Computed values

We ran PBEsol on r²SCAN geometries on Co substituting for Ru at the (111) coherent twin boundary in cubic Ru [Fm3̄m] (remark: not checked against measurements; this method finds another magnetic state) and found that its ΔE_seg (site adjacent to the fault plane, nearest position, negative = segregation favored) is -0.004 eV and its E_seg at the most stable site near the fault, negative for binding is -0.025 eV.

When the gas-phase reaction TeHF → Te + HF is calculated with r²SCAN-D4//PBE0-D3(BJ) (remark: not checked against measurements; the products need a change of spin), the one-step enthalpic barrier at 298 K is 167.3 kJ/mol.